Simulation summary

When the (101) TaNiAs2 surface (Pnma) (another cut, no spin) is calculated with r2SCAN meta-GGA, the work function φ is 4.4 eV.
When the (210) NbNiB2 surface (Pnma) (no spin) is calculated with r2SCAN meta-GGA, the work function φ is 4.7 eV.
When the (102) surface of MoNiB2 (Pnma) (no spin) is calculated with r2SCAN meta-GGA, the work function φ is 4.1 eV.
We ran r2SCAN meta-GGA on the (111) YRh3C surface (Pm-3m) and found that its work function φ is 4.5 eV.
We ran r2SCAN meta-GGA on the (001) SrSnP surface (P4/nmm) and found that its work function φ is 3.0 eV.